Simulation summary

When an interstitial platinum atom (Pt(i)) in wurtzite gallium nitride in #186 (charge +3, spin 1/2, about C1 symmetry, nucleus: Pt with 6 N at 2.05 to 2.40 Å and 4 Ga at 2.40 to 2.71 Å, part of the defect and with the most spin) is calculated with HSE06 (remark: transition-metal guests' couplings missed their lab check; this charge is never the stable one; the orbital term is left out, and may be large), the ¹⁹⁵Pt dipolar hyperfine constant A_dip (A∥ = A_iso + 2A_dip) is 163 MHz.
We ran HSE06 on Pt on Zr's site in monoclinic ZrO2 in P21/c (charge -1, spin 1/2, about C1 symmetry, nucleus: Pt with 6 O at 1.98 to 2.29 Å, part of the defect and with the most spin) (remark: transition-metal guests' couplings missed their lab check; this charge is never the stable one; the orbital term is left out, and may be large) and found that its ¹⁹⁵Pt dipolar hyperfine constant A_dip (A∥ = A_iso + 2A_dip) is 247 MHz.